Sc2BiSe in C2/m, no. 12 by PBEsol => incompressibility 76 GPa